Simulation summary

| Compound | Space group | System | Method | Result |
|---|---|---|---|---|
| chalcopyrite AgGaS2 | - | (110) surface plane, 6.0 Å thick film | rev-vdW-DF2 | electron affinity 4.22 eV |
| titanium vanadium oxide TiVO4 | Cmmm, No. 65 | neutral boron interstitial, 24 atoms per supercell | DFT-LDA | largest shift of a host atom 0.344 Å |